Calculated properties

PBEsol predicts that gallium aluminum arsenide (Ga3Al2As5) [I-4m2, tetragonal] (+3% [100] uniaxial strain, lateral dimensions fixed) has an effective mass of electrons of 0.05 m₀.